DFT results

[r2SCAN-D4/SMD//B3LYP-D4] the aqueous cleavage of the Si-Si bond of Si(OH)3-SiH2BH3⁻ (a cluster model of boron-doped silicon) by HF, 3 further explicit waters, etchant at 1 mol/L, associative path (remark: this method missed its lab check; the change with temperature is unreliable): log10 of the Eyring rate constant per bond (s⁻¹) at 80 °C and 1 M etchant = -12.4
[PBE0-D3(BJ)/SMD//B3LYP-D4] aqueous-phase peracetic acid oxidation of the Ge-Si bond in a Ge(SiH3)2F-SiH3 cluster representing SiGe, stepwise oxidative pathway, 1 M etchant, 3 added explicit waters (remark: this method missed its lab check; the change with temperature is unreliable; ωB97M-V's barriers for Ge and SiGe are far above those from measured etch rates): log10 of the Eyring rate constant per bond (s⁻¹) at 80 °C and 1 M etchant = 0.5
[LC-ωPBE-D3(BJ)/SMD//B3LYP-D4] Si-O bond breaking (Sn silicate cluster: Si(OH)3-OSn(OH)3, etchant: H3PO4, solvent: water), associative attack at 1 molar etchant, with 3 more water molecules included explicitly (remark: this method missed its lab check; the change with temperature is unreliable; the metal has fewer neighbors than in many solids, so may react far more easily than its film; the metal may hold too few waters; forms with a further bridge, which can be much lower, were left out): log10 of the Eyring rate constant per bond (s⁻¹) at 80 °C and 1 M etchant = 5.4, log10 of the Eyring rate constant per bond (s⁻¹) at 160 °C and 1 M etchant = 6.7
[PBE0-D3(BJ)/SMD//B3LYP-D4] breaking of the Ge-Si bond in a cluster model of SiGe, GeH(OH)2-SiH3, on reaction with OH⁻ in the aqueous phase, associative attack at 1 molar etchant, with 3 more water molecules included explicitly (remark: this method missed its lab check; the change with temperature is unreliable; ωB97M-V's barriers for Ge and SiGe are far above those from measured etch rates): log10 of the Eyring rate constant per bond (s⁻¹) at 80 °C and 1 M etchant = -0.6